With MS-B86bl, we obtain for the neutral V_{Pd} defect (site 5 of 5) in WPd₁₂In₃ (P4/mmm) (32-atom supercell) a density of electronic states g(E) within roughly 0.4 eV on either side of the Fermi level of 0.508 states/eV per atom.
With DFT-HSE06, we obtain for Te substituting for Sb (next to 4 In) in In4AlAs3Sb2 (R3m) (1 in 8) (remark: doubtful) a density of electronic states g(E) within roughly 0.4 eV on either side of the Fermi level of 0.111 states/eV per atom.
Calculations on the Al_{Ge} defect (9-fold site) in Sc₃Pd₂Ge₄ (C2/m) (1 out of 12) with DFT (LDA) yield a density of electronic states g(E) within roughly 0.4 eV on either side of the Fermi level of 0.469 states/eV per atom.
With DFT-HSE06, we obtain for Zn substituting for Ag (site 2 of 5) in Ag5CuSn2 (Fmm2) (1 in 20) a density of electronic states g(E) within roughly 0.4 eV on either side of the Fermi level of 0.225 states/eV per atom.